Simulation summary

Pd₅AlSb (P4/mmm, No. 123) | r2SCAN | incompressibility 158 GPa
HgZr(AsO₄)₂ (C2/m, No. 12) | r2SCAN shifted to the HSE06 gap | n_b(589 nm) 1.75 | refractive index at 589 nm nearly normal to the ab plane 1.79 | real part of the refractive index at 589 nm with the electric field 5° off the a axis 1.86
YbZrSi₂O₇ (C2, No. 5) | r2SCAN | V/N 12.5 Å³/atom
LaSbS₃ (P2₁/c, No. 14) | r2SCAN+rVV10 | 46 component of the elastic stiffness tensor in Voigt notation -1.4 GPa
La3YIr8 (R3m) | r2SCAN | D(E_F) 0.35 per eV per atom
Y10Os2Br15 (P-1) | r2SCAN+rVV10 | magnetic moment per atom 0.04 Bohr magnetons per atom
Li₂Mn₃O₇ (P1̄, No. 2) | r2SCAN+U | electron DOS mass m_de 2.7 mₑ | effective conduction band density of states (300 K) 1.1e+20 per cm³ | energy separation to the next conduction band of the same spin 0.06 eV | spin splitting between the conduction band edges 0.45 eV | effective mass of holes 11 mₑ | hole density-of-states effective mass 6.2 mₑ
Mg₄NiAu₂ (R3̄m, No. 166) | r2SCAN | unscreened intraband plasma energy 5.20 eV | lowest unscreened intraband plasma energy over electric-field directions 4.36 eV | energy of the lowest plasmon mode 9.31 eV | plasmonic figure of merit −ε′/ε″ at 633 nm 0.80 | opaque-surface solar absorptance α_sol 31 % | visible light transmittance of a 10 nm film 26 %
Hf3Zr2Sn (Cmmm) | r2SCAN | L* 76 | redness (a*) 3 | CIE b* -3 | chroma (C*_ab) 5
CeNiNpO₆ (P3̄1c, No. 163) | r2SCAN+U shifted to the HSE06 gap | direct absorption onset at α = 1 μm⁻¹ 3.16 eV | calculated blueshift of the absorption onset from the bandgap 0.26 eV | direct absorption onset at α = 10 μm⁻¹ 3.34 eV | absorption coefficient at 589 nm from direct transitions 0.00 per μm | ideal solar conversion efficiency of a 0.5 micron thick PV cell without phonon-assisted absorption 2.8 %
Hf₃Al₃N (Fd3̄m, No. 227) | r2SCAN (remark: metallic, and in good metals electrons carry most of the heat) | B/G 1.52 | longitudinal wave velocity 5.52 km/s | shear wave velocity 3.27 km/s | Debye velocity 3.62 km/s | Debye temperature θ_D 429 K | κ_L,min 1.1 W/m·K
Hf(Se₂O₅)(SeO₄) (Cc, No. 9) | r2SCAN | 44 component of the elastic stiffness tensor in Voigt notation 24.2 GPa | 55 component of the elastic stiffness tensor in Voigt notation 35.1 GPa | 66 component of the elastic stiffness tensor in Voigt notation 19.6 GPa | 15 component of the elastic stiffness tensor in Voigt notation -0.9 GPa | 25 component of the elastic stiffness tensor in Voigt notation 0.0 GPa | 35 component of the elastic stiffness tensor in Voigt notation 2.6 GPa
Hf2PdPt5 (Pbam) | r2SCAN | ω_p 2.38 eV | square root of the mean-square Fermi velocity 7.73 ×10⁵ m/s | ρ_0λ product 73.5 ×10⁻¹⁶ Ω m² | smallest intraband plasma frequency 2.35 eV | maximum plasma frequency 2.41 eV | best-axis ρλ 72.7 ×10⁻¹⁶ Ω m²
hexagonal lithium peroxide | r2SCAN | effective hole mass parallel to the ab plane 4.3 mₑ | m_h* (∥ c) 3.0 mₑ
Li₃NpPu₂Te₆ (C2/m, No. 12) | r2SCAN+rVV10 shifted to the HSE06 gap | refractive index extrapolated to infinite wavelength 2.80 | electronic dielectric constant 7.84 | RI at 589 nm 3.29 | Δn (long-wavelength limit) 0.285 | Δn at 589 nm 0.648 | direct absorption onset at α = 1 μm⁻¹ 1.78 eV
ZrNiAuAl (P6₃mc, No. 186) | r2SCAN (remark: metallic, and in good metals electrons carry most of the heat) | B/G 2.25 | longitudinal wave velocity 5.14 km/s | shear wave velocity 2.71 km/s | Debye velocity 3.03 km/s | Debye temperature θ_D 355 K | κ_L,min 0.91 W/m·K
Ca₂NiRh₃ (R3̄m, No. 166) | r2SCAN | V/N 16.9 Å³/atom
ordered Ba₀.₅Ca₀.₅Hf₀.₅Zr₀.₅O₃ (F4̄3m, No. 216) | r2SCAN with spin–orbit coupling | E_g (r2SCAN+SOC) 3.95 eV
HfTi2N (Cmmm) | r2SCAN (remark: metallic, and in good metals electrons carry most of the heat) | electron thermal conductivity k_e at room temperature (WF law) 35 W/m·K | B/G 1.54 | longitudinal wave velocity 6.03 km/s | shear wave velocity 3.55 km/s | Debye velocity 3.94 km/s | Debye temperature θ_D 477 K | κ_L,min 1.2 W/m·K
SrWON₂ (Pca2₁, No. 29) | r2SCAN shifted to the HSE06 gap | calculated blueshift of the absorption onset from the bandgap 0.30 eV | direct absorption onset at α = 10 μm⁻¹ 2.42 eV | absorption coefficient at 589 nm from direct transitions 0.32 per μm | ideal solar conversion efficiency of a 0.5 micron thick PV cell without phonon-assisted absorption 16.3 %
Ca4PdN (C2/c) | r2SCAN | number of electrons in occupied 4d states per Pd atom 9.7 | occupied Pd 4d band center relative to the Fermi level -2.89 eV | number of electrons in occupied 2p states per N atom 4.9 | occupied N 2p band center relative to the Fermi level -2.44 eV
La₅S₇ (C2/m, No. 12) | r2SCAN+rVV10 | partial DOS of La 5d states at E_F per eV and La atom 0.28 | partial DOS of La 4f states at E_F per eV and La atom 0.044 | partial DOS of S 3p states at E_F per eV and S atom 0.015
Ca₃SnI₈ (R3̄m, No. 166) | r2SCAN+rVV10 | formation energy per atom -1.52 eV atom⁻¹
lead manganite (P2/c, No. 13) | r2SCAN+U+rVV10 | distance between the nearest manganese and oxygen atoms 1.90 Å | distance between the nearest lead and oxygen atoms 2.29 Å
YAgNiF₆ (P3̄1c, No. 163) | r2SCAN+U | incompressibility 49 GPa
MnPdAl₂ (P4/mmm, No. 123) | r2SCAN | reflectance at 450 nm 43 % | reflectance at 550 nm 40 % | reflectance at 633 nm 38 % | reflectance at 650 nm 41 %
Sr₂Ni₃PdGe₄ (P4̄m2, No. 115) | r2SCAN | formation energy per atom -0.53 eV atom⁻¹
TlAuVCl6 (P1) | r2SCAN+U+rVV10 | formation energy per atom -0.97 eV atom⁻¹
Cs₂MnICl₆ (I4/mmm, No. 139) | r2SCAN+U+rVV10 | size of the spin moment per manganese atom with spin-orbit interaction included 3.84 μ_B
ScNiP (Pnma, No. 62) | r2SCAN | real relative permittivity (n² − k²) at 633 nm 10 | dielectric loss factor ε″ at 633 nm wavelength 22
LiI (P63mc) | r2SCAN shifted to the HSE06 gap with spin–orbit coupling | direct absorption onset at α = 1 μm⁻¹ 5.18 eV | calculated blueshift of the absorption onset from the bandgap 0.03 eV | direct absorption onset at α = 10 μm⁻¹ 6.11 eV | absorption coefficient at 589 nm from direct transitions 0.00 per μm | ideal solar conversion efficiency of a 0.5 micron thick PV cell without phonon-assisted absorption 0.0 %
LaCdSbO (P4/nmm, No. 129) | r2SCAN | mean Bader basin volume V_Bader of La 21.0 Å^3 | mean Bader basin volume V_Bader of Cd 21.1 Å^3 | mean Bader basin volume V_Bader of Sb 36.3 Å^3 | mean Bader basin volume V_Bader of O 14.2 Å^3